Computed values

| formula | symmetry | system | functional | result |
|---|---|---|---|---|
| Ni12Co3Fe | P4/mmm | - | DFT-PBEsol | elastic constant C13 185.5 GPa; elastic constant C33 320.9 GPa; elastic constant C44 155.8 GPa; maximum local spin moment 2.822 μB; isotropic Poisson ratio (VRH) 0.291 |
| WP2 | C2/m | (100) surface, 11.1 Å film | DFT-PBEsol | vacuum work function 4.71 eV |
| Ba2Cu4Zn5 | C2/m | Pt substituting for Cu (next to 2 Cu and 4 Zn), 25% Pt | DFT-r2SCAN | density of states within about 0.4 eV of the Fermi energy 0.409 states/eV per atom |
| Ba2BiTaO6 | R-3 | Cr substituting for Ta, 1 in 4 | DFT-r2SCAN | cell length a 6.034 Å; unit-cell parameter c 14.65 Å; avg. dopant–NN distance (6 neighbors) 1.935 Å; volume change per atom -2.375 % |